Q: What does r²SCAN ΔSCF on r²SCAN+rVV10 geometries give for a surface Hf atom (bonded to 3 O and 4 F; 2.7 Å below the surface's top heavy atom) of amorphous HfO2 with 6.7 F per nm² (remark: its lab check passed, but had no case like this; one small patch, and a learned potential made the glass; the surface is metastable, as it has a lower form; its calibration, in a metal, may not carry over; less sure for a transition metal in a compound)?
A: The Hf 4f7/2 binding energy (referenced to the vacuum level, calibrated to one measured line) is 22.87 eV.